First-principles data

| compound | case | functional | remark | result |
|---|---|---|---|---|
| clean W(110) surface | Si atom (in SiH; bonded to H, and to 3 W of the surface) of the adsorbed product of the step SiH3(NiPr2) → SiH3* + NiPr2*, adsorbed at an areal density of 0.88/nm² | PBEsol ΔSCF on r²SCAN+rVV10 geometries | not checked against measurements; the product may have lower forms | ΔBE(Si 2p3/2) vs. Si bonded to 3 H and N in SiH3(NiPr2)(g) (adsorbate-free surface work function added) -1.64 eV |
| clean (001) face of TiSi2 in the C54 structure | Si atom (bonded to 4 O, and to Si of the surface) of intact adsorbed Si(OEt)4, adsorbed at an areal density of 0.64/nm² | r²SCAN ΔSCF on r²SCAN+rVV10 geometries | not checked against measurements; the thin slab distorts; the surface is metastable, as it has a lower form | core-level Si 2p3/2 binding-energy shift (relative to Si bonded to 4 O in gaseous Si(OEt)4, after adding the adsorbate-free surface's work function) -2.10 eV; initial-state part of the Si 2p3/2 shift (relative to Si bonded to 4 O in gaseous Si(OEt)4, after adding the adsorbate-free surface's work function) 0.75 eV; final-state (screening) part of the Si 2p3/2 shift (relative to Si bonded to 4 O in gaseous Si(OEt)4, after adding the adsorbate-free surface's work function) -2.85 eV |
| TiO2(101) (anatase, clean surface) | Si atom (in Cl3Si; bonded to 3 Cl, and to O of the surface) of reacted SiCl4 (split into Cl3Si (on O and Ti) and Cl (on Ti)), adsorbed at an areal density of 0.86/nm² | PBEsol ΔSCF on r²SCAN+rVV10 geometries | not checked against measurements; other products may be lower | shift in Si 2p3/2 core ionisation energy relative to silicon attached to 4 Cl in SiCl4 gas -1.42 eV |
| bare α-Al2O3(0001) | Si atom (bonded to 3 O of the surface) of reacted SiCl2 (split into Si (on O) and 2 × Cl (on Al)), coverage 0.73 per nm² | r²SCAN ΔSCF on r²SCAN+rVV10 geometries | not checked against measurements; other products may be lower | shift in Si 2p3/2 core ionisation energy relative to silicon attached to 2 Cl in SiCl2 gas -2.89 eV; initial-state contribution to the Si 2p3/2 core-level shift relative to Si bonded to 2 Cl in gas-phase SiCl2 -1.79 eV; screening term in ΔEB(Si 2p3/2) relative to Si bound to 2 Cl in SiCl2(g) -1.10 eV |
| clean Mo(110) surface | Si atom (in C8H21N2Si; bonded to H and 2 N, and to 4 Mo of the surface) of reacted SiH2(NHtBu)2 (split into C8H21N2Si (on Mo) and H (on Mo)), adsorbed at an areal density of 0.65/nm² | RPBE ΔSCF on r²SCAN+rVV10 geometries | not checked against measurements; other products may be lower | core-level Si 2p3/2 binding-energy shift (relative to Si bonded to 2 H and 2 N in gaseous SiH2(NHtBu)2, after adding the adsorbate-free surface's work function) -1.51 eV |
| clean, dimerized Si0.5Ge0.5(100) with p(2x2) dimer buckling | Si atom (bonded to 3 C and Cl) of intact adsorbed SiMe3Cl, adsorbed at an areal density of 0.82/nm² | PBEsol ΔSCF on r²SCAN+rVV10 geometries | not checked against measurements; one random arrangement of the alloy; at best metastable, as a reacted form is lower | ΔBE(Si 2p3/2) vs. Si bonded to 3 C and 1 Cl in Me3SiCl(g) -0.26 eV |
| bare, unpassivated (100) TiN | Si atom (in H6NSi2; bonded to 3 H and N; one of 2 alike) of the adsorbed product of the step SiH3(NSi2H6) → SiH3* + NSi2H6*, adsorbed at an areal density of 0.86/nm² | RPBE ΔSCF on r²SCAN+rVV10 geometries | not checked against measurements; the program warned about the relaxation's electronic state; the product may have lower forms | ΔBE(Si 2p3/2) vs. Si bonded to 3 H and N in SiH3(NSi2H6)(g) (adsorbate-free surface work function added) -2.83 eV |
| bare (010) face of beta-Ga2O3 | Si atom (in SiH3; bonded to 3 H, and to O of the surface) of reacted SiH4 (split into SiH3 (on O) and H (on Ga)), adsorbed at an areal density of 0.73/nm² | HSE06 ΔSCF on r²SCAN+rVV10 geometries | not checked against measurements; the surface is metastable, as it has a lower form; other products may be lower | shift in Si 2p3/2 core ionisation energy relative to silicon attached to 4 H in SiH4 gas 0.08 eV |
| clean Cu(100) surface | Si atom (bonded to N and 3 C) of intact adsorbed SiMe3(NMe2), adsorbed at an areal density of 0.99/nm² | PBEsol ΔSCF on r²SCAN+rVV10 geometries | not checked against measurements; the hole is probably overscreened in this small cell | core-level Si 2p3/2 binding-energy shift (relative to Si bonded to N and 3 C in gaseous SiMe3(NMe2), after adding the adsorbate-free surface's work function) -0.08 eV |
| clean Si(111)(2×2), adatom–rest-atom model | Si atom (bonded to 3 C and N) of intact adsorbed SiMe3(NMe2), adsorbed at an areal density of 0.65/nm² | PBEsol ΔSCF on r²SCAN+rVV10 geometries | not checked against measurements; the real surface's full reconstruction is left out | chemical shift of the silicon 2p3/2 binding energy relative to Si with one N and 3 C neighbours in N,N-dimethyltrimethylsilylamine vapour 0.90 eV |
| wurtzite ZnO(10-10) hydroxylated to 3.0 terminal and 3.0 bridging OH plus 3.0 adsorbed H2O per nm² | Si atom (in Cl3Si; bonded to 3 Cl, and to O of the surface) of the adsorbed product of the step O-H* + SiCl4 → O-SiCl3* + HCl, adsorbed at an areal density of 0.75/nm² | HSE06 ΔSCF on r²SCAN+rVV10 geometries | not checked against measurements; the product may have lower forms | shift in Si 2p3/2 core ionisation energy relative to silicon attached to 4 Cl in SiCl4 gas -2.28 eV |